| formula | symmetry | case | functional | remark | ΔE$_{sub}$ [eV] |
|---|---|---|---|---|---|
| Co$_7$Ga | Fm-3m | $\mathrm{Sn_{Ga}}$, 1-in-4 replacement | r2SCAN+rVV10 | - | 1.15 |
| AuInSn | P6$_3$mc | $\mathrm{Li_{Au}}$, 1-in-8 replacement | DFT-HSE06 | - | -0.15 |
| MgCd$_3$Zn$_2$Se$_6$ | Cm | $\mathrm{As_{Se}}$ (site 4 of 6), 1-in-18 replacement | DFT-HSE06 | doubtful: it includes the strain energy of another functional's geometry | 2.67 |
| BaScCuSe3 | P21/m | Bi substituting for Se (next to 1 Cu and 2 Sc), 1 in 12 | DFT-HSE06 | doubtful: a missing or small moment may come from starting with too little spin, or none | 3.73 |
| SrHOCl | P6$_3$mc | $\mathrm{Br_{Cl}}$, 1-in-8 replacement | DFT-PBEsol | - | 0.41 |
| V$_5$B$_6$ | Cmmm | $\mathrm{Fe_{V}}$ (site 2 of 3), 1-in-20 replacement | SevenNet-0 (machine-learned potential) | - | 0.88 |
| Hg10 S1 Se1 Te8 | P1, no. 1 | Sb_Te (site 7 of 8), 1 in 16 | PET-OMat-S (machine-learned potential) | - | 0.82 |
| BaIrZnIn | R3m | $\mathrm{Cu_{Zn}}$, 1-in-8 replacement | N12 | doubtful: it includes the strain energy of another functional's geometry | 0.52 |
| KLiPdCl$_6$ | P312 | $\mathrm{F_{Cl}}$, 1-in-36 replacement | DFT-PBEsol | - | -1.45 |
| TiTaAlC | P-6m2 | $\mathrm{S_{C}}$, 1-in-8 replacement | DFT-PBEsol | - | 1.02 |
| PtCuAl6 | P4/mmm | In substituting for Al (site 1 of 3), 1 in 24 | DFT-r2SCAN | - | 0.76 |
| HgZn3Te4 | R3m | Bi substituting for Te (site 4 of 4), 1 in 16 | DFT-HSE06 | doubtful: it includes the strain energy of another functional's geometry | 2.18 |
| Ca$_2$PdAl$_3$ | R-3m | $\mathrm{Ga_{Al}}$, 1-in-12 replacement | DFT-HSE06 | - | -0.17 |
| PdNi2B | Cmcm | Cl substituting for B, 1 in 6 | DFT-PBEsol | - | 2.85 |
| SnZrCl$_6$ | R-3 | $\mathrm{Ag_{Sn}}$, 1-in-4 replacement | LAK | doubtful: it includes the strain energy of another functional's geometry | 2.07 |
| 9R-barium ruthenate | R-3m | $\mathrm{N_{O}}$ (site 1 of 2), 1-in-18 replacement | DFT-r2SCAN | - | 2.34 |
| Cu$_2$HgGeS$_2$Se$_2$ | Fmm2 | $\mathrm{In_{Hg}}$, 1-in-4 replacement | optPBE-vdW | doubtful: it includes the strain energy of another functional's geometry | -0.47 |
| Au3Ag7In2 | P3m1 | Zn substituting for Ag (site 1 of 7), 1 in 28 | PET-MAD-S 1.6 (machine-learned potential) | - | 0.00 |
| monoclinic yttrium oxide | - | $\mathrm{Ba_{Y}}$ (site 2 of 3), 1-in-12 replacement | PET-OMat-S (machine-learned potential) | - | 4.60 |
| α-arsenic telluride | C2/m | $\mathrm{Zr_{Te}}$ (site 1 of 3), 1-in-18 replacement | r2SCAN+rVV10 | doubtful | -0.21 |
| Zr2PdNiCu2Ga2 | P-4m2 | Zn substituting for Ga, 1 in 8 | DFT-HSE06 | - | 0.78 |
| SrAuCuSi$_2$ | I-4m2 | $\mathrm{Zn_{Cu}}$, 1-in-5 replacement | DFT (LDA) | doubtful: it includes the strain energy of another functional's geometry | -0.07 |
| 1T-titanium diselenide | P-3m1 | $\mathrm{Au_{Ti}}$, 1-in-9 replacement | r2SCAN+D3(BJ) | - | 4.89 |
| ZnSnAsSb | Cc | $\mathrm{In_{Sn}}$, 1-in-8 replacement | SCAN+rVV10 | doubtful: it includes the strain energy of another functional's geometry | -0.07 |
| Sr$_2$CuO$_2$Cl$_2$ (strontium copper oxychloride) | I4/mmm | $\mathrm{Te_{Cl}}$, 1-in-10 replacement | BEEF-vdW | doubtful: it includes the strain energy of another functional's geometry | 3.71 |
| TiMo5IrAg | Pmm2 | Pt substituting for Ag, 1 in 4 | DFT-HSE06 | - | -2.51 |
| MgMn2Pd5 | C2/m | Ag substituting for Pd (next to 2 Mg, 4 Mn and 6 Pd), 1 in 20 | MACE-MPA-0 (machine-learned potential) | - | 0.64 |
| gamma-indium monoselenide | - | $\mathrm{Cu_{Se}}$ (site 1 of 2), 1-in-14 replacement | DFT-HSE06 | doubtful: it includes the strain energy of another functional's geometry | 3.76 |
| CdB2GeO6 | R-3 | Zn substituting for Cd, 1 in 4 | DFT-HSE06 | doubtful: it includes the strain energy of another functional's geometry | -0.08 |
| Cs$_2$LiBi | Cmcm | $\mathrm{Te_{Bi}}$, 1-in-8 replacement | SevenNet-0+D3(BJ) (machine-learned potential) | - | -1.77 |
| Ti2Nb4CN5 | P1 | O substituting for N (site 1 of 5), 1 in 15 | DFT-PBEsol | - | -1.49 |
| MgTi$_5$N$_6$ | C2/m | $\mathrm{Bi_{Ti}}$ (site 1 of 3), 1-in-15 replacement | DFT-HSE06 | - | 9.54 |